Crystal; Symmetry; Case; observed; Theory; Remark; Result
NbMoTe4; -; atomically thin sheet; -; r²SCAN; -; DOS near EF (about ±0.2 eV) 0.642 states/eV per atom
Sc3Hf2N4; R-3m; -; -; N12; -; DOS near EF (about ±0.2 eV) 0.333 states/eV per atom
Pd3ZrSSe4; No. 156; -; -; LDA; -; DOS near EF (about ±0.2 eV) 0.599 states/eV per atom
PuCo2; No. 227; -; -; PBEsol; doubtful; "DOS near EF (about ±0.2 eV) 2.327 states/eV per atom; spin polarisation near the Fermi level 73.64 %; maximum atom-resolved spin moment 4.479 μ_B"
cubic LaTiO3; Pm-3m; at 8 GPa; -; HSE06; -; DOS near EF (about ±0.2 eV) 0.229 states/eV per atom
Ca2MgZnN; No. 123; -; -; optB86b-vdW; -; DOS near EF (about ±0.2 eV) 0.587 states/eV per atom
URuGa5; P4/mmm; -; -; optB86b-vdW; not the ground state; "DOS near EF (about ±0.2 eV) 0.837 states/eV per atom; spin polarisation near the Fermi level 1.75 %; maximum atom-resolved spin moment 1.336 μ_B"
La3PbN2; No. 139; in the unit cell of La3SnN2; -; mBEEF; -; DOS near EF (about ±0.2 eV) 0.534 states/eV per atom
BaNbAs2; No. 166; -; -; OFR2; -; "DOS near EF (about ±0.2 eV) 0.696 states/eV per atom; average vF 3.186 10⁵ m/s"
Ti2TaSn; No. 131; -; -; HLE17; -; DOS near EF (about ±0.2 eV) 1.820 states/eV per atom
V5W4; P-3m1; -; -; OFR2; -; DOS near EF (about ±0.2 eV) 0.988 states/eV per atom
iron monosulfide; No. 194; in the unit cell of VS; unstrained FeS (NiAs type, P63/mmc): ordered moment = 4 μB (for Fe); r²SCAN; -; "DOS near EF (about ±0.2 eV) 0.814 states/eV per atom; average vF 3.085 10⁵ m/s; spin polarisation near the Fermi level -20.45 %; maximum atom-resolved spin moment 3.182 μ_B"
rock-salt HgS; Fm-3m; -; -; rev-vdW-DF2; -; "DOS near EF (about ±0.2 eV) 0.491 states/eV per atom; average vF 5.491 10⁵ m/s; Voigt–Reuss–Hill shear modulus 19.76 GPa; isotropic Young's modulus in the Voigt–Reuss–Hill (VRH) scheme 54.42 GPa; total-energy difference E − E_P3221 111.3 meV atom⁻¹; isotropic Poisson ratio (VRH) 0.377"
Hf2TiRu; P4/mmm; +0.75% biaxial strain in the (001) plane; -; r²SCAN; -; "DOS near EF (about ±0.2 eV) 1.218 states/eV per atom; average vF 2.983 10⁵ m/s; total energy per atom referenced to zero strain 1.587 meV atom⁻¹; mean in-plane stress (negative in compression) 1.948 GPa"
CoNiAs; No. 216; -; -; WC; -; "DOS near EF (about ±0.2 eV) 0.794 states/eV per atom; average vF 3.104 10⁵ m/s"
BaAu2; No. 191; -; -; PBEsol+SOC; -; DOS near EF (about ±0.2 eV) 0.329 states/eV per atom